When palladium diffusion by exchange with a vacancy in hexagonal VN (P-6m2, #187) (N-site substitutional–vacancy pair, vacancy also on the N site) is calculated with r²SCAN, the q_Bader(Pd) at the transition state is -0.85 e, the magnetic moment of Pd at the transition state is 0.01 Bohr magnetons, the transition-state relaxation volume is 17.6 Å³, the closest Pd-V contact in the saddle-point configuration is 2.22 Å and the closest Pd-N contact in the saddle-point configuration is 2.63 Å.
When an Pd atom inserted into amorphous WSi₂ (initially placed in the largest voids and relaxed, averaged over sites) is calculated with r²SCAN (remark: a learned potential made the glass), the atoms-in-molecules (AIM) charge on Pd at the saddle of the easiest diffusion jump is -0.72 e, the Bader volume of Pd at the saddle point of the lowest-barrier hop is 17.6 Å³, the μ(Pd) at the saddle point, lowest-barrier hop is 0 Bohr magnetons and the distance between Pd and the closest neighboring atom at the saddle point of the lowest-barrier jump is 2.36 Å.